DFT results

* Hg7S6Se (space group Imm2): Stillinger-Weber (force field) K_0 66 GPa
* Ta₃Zr₂N₅ (space group R3̄m, No. 166): MACE-MPA-0 (machine-learned potential) K_0 310 GPa
* rock-salt TiN (space group Fm-3m): GFN1-xTB (tight binding) K_0 235 GPa; vs experimental value: bulk modulus = 318 GPa (rock-salt)
* Sc2Ge2S5 (space group P-3m1): rVV10 K_0 46 GPa
* PbGe₇ (space group Pmm2, No. 25): GFN1-xTB (tight binding) K_0 64 GPa
* Al4As3P (space group P-43m): PBE K_0 71 GPa
* V₂Nb₃CN₄ (space group R3̄m, No. 166): PET-OMat-S (machine-learned potential) K_0 275 GPa
* Ti₂Hf₂C₃N (space group R3̄m, No. 166): PET-OMAD-S (machine-learned potential) K_0 239 GPa
* TaTiB2 (space group R-3m): MACE-MPA-0 (machine-learned potential) K_0 238 GPa
* ordered PbS₀.₂Se₀.₈ (space group I4/mmm, No. 139): PBEsol K_0 55 GPa
* Zr₂LaKO₆ (space group Pmm2, No. 25): SevenNet-0 (machine-learned potential) K_0 127 GPa
* Ni₅Co₄Fe₂Mn (space group Pmm2, No. 25): MEAM (force field) K_0 196 GPa